First-principles data

Crystal	Space group	System	Functional	Remark	Density of electronic states g(E) within roughly 0.4 eV on either side of the Fermi level [states/eV per atom]
cubic silicon diphosphide	-	neutral boron at an interstitial site, 24-atom supercell	r²SCAN	-	0.089
ZrSn$_3$Te$_8$	R$\bar{3}$m	-	PBE	-	0.664
TaNbW$_2$S$_8$	-	isolated sheet	r²SCAN	-	0.388
TiSnS3Te	P3m1	-	optB88-vdW	doubtful	0.216